Calculated properties

HfO₂ [Pca2₁, orthorhombic], complex formed by F on the O site and Ti on the Hf site, charge +2, spin 1/2, on the O site with 3 Hf at a mean 2.10 Å, about C1 symmetry, nucleus: O with 3 Hf at 2.05 to 2.17 Å, 2.78 Å from the atom with the most spin / r²SCAN on HSE06 geometries (remark: the electron may be partly the host's own; in a test radical the isotropic part was over 25% off the all-electron value) / isotropic hyperfine parameter a for ¹⁷O -6.05 MHz / axial component of the ¹⁷O hyperfine tensor, (A∥ − A_iso)/2 -6.01 MHz